First-principles data

Task: estimate the rev-vdW-DF2 result for Si(CH₃)(N(CH₃)₂)(ads) on W(110).
Answer: shortest bond from adsorbate Si to surface W 2.54 Å, shortest bond from adsorbate N to surface W 2.25 Å, C-Si bond length within the adsorbate 1.89 Å, Si-N bond length within the adsorbate 1.90 Å and N-C bond length within the adsorbate 1.48 Å